DFT results

r2SCAN gives a Ga atom (bonded to 4 O; to 6 O without the defect; 3.90 Å from the defect) at interstitial H (charge -1; as a hydroxyl; nearest metals Ga at 2.4 Å, Ga at 2.6 Å, Ga at 2.6 Å, Ga at 2.7 Å and Ga at 2.8 Å) in amorphous Ga2O3 (a-Ga2O3) (remark: such values missed their lab check; a learned potential made the glass; metals trap two of the electrons; includes a lasting rearrangement of the glass) a ⁷¹Ga C_Q of 28.1 MHz and an asymmetry parameter η of the electric field gradient tensor of 0.14. LAK on r²SCAN geometries gives a Zn atom (bonded to 4 O at 1.96 to 2.04 Å) (the higher in coupling of 2 such) in amorphous In-Zn oxide (In:Zn = 1:5) (defect-free, quenched sample 3) (remark: such values missed their lab check; a learned potential made the glass) a ⁶⁷Zn NQCC (C_Q) of 17.5 MHz.